DFT results

According to PBE, tetragonal Ba2RuNbO6 (#123) (+3% biaxial strain in the (001) plane, other dimensions held) has a net spin moment of 0.14 μB/atom. According to AM05, rhombohedral W3Ta4 (#166) has a theoretical E_gap of 0.00 eV.